* cubic Y2O3 (space group #206), H_i, charge -1, atom: Y with 6 O at 2.24 to 2.39 Å and 1 H at 2.31 Å, 2.3 Å from the defect: HSE06 ΔSCF on r2SCAN geometries (remark: such values missed their lab check, which had only other elements) Y 3d core-level shift relative to the same site in the perfect crystal -0.33 eV, Y 3d core-level binding energy shift relative to the average over Y sites in the perfect crystal -0.36 eV
* amorphous Y2O3 film on amorphous SiO2, Y atom (bonded to 5 O at 2.14 to 2.32 Å; 2.1 Å into the amorphous Y2O3 from the interface) in a stack: PBEsol ΔSCF on HSE06 geometries (remark: atoms' shifts narrowly missed their lab check; one small model of the interface) core-level shift (CLS) of Y 3d from its mean binding energy at interior sites of the amorphous Y2O3 0.46 eV, Y 3d BE shift due to initial-state effects, relative to the average BE inside the a-Y2O3 layer 0.35 eV, final-state contribution to the Y 3d core-level shift relative to the mean line inside the amorphous Y2O3 0.11 eV